With DFT-PBEsol, we obtain for NbTaV intermetallic (#74) (+3% shear, axes [100] and [001]) a density of states within about 0.2 eV of the Fermi energy of 1.259 states/eV per atom, a strain energy per atom of 2.464 meV/atom and a shearing stress (τ) of 1.541 GPa.

With DFT-PBEsol, we obtain for indium gallium aluminum antimonide (InGa$_{4}$Al$_{2}$Sb$_{7}$) (#160) a ΔE$_{f}$ of -0.10 eV per atom.

Calculations on iron nickel magnesium nitride (FeNi$_{2}$MgN) (#123) with DFT-r2SCAN (remark: without LO-TO splitting) yield a highest Γ-point phonon frequency of 670 1/cm.

Calculations on Zn2SSe (P3m1) (+2.25% uniaxial strain along [0001], other dimensions held) with DFT (LDA) yield a calculated lowest direct bandgap of 1.352 eV.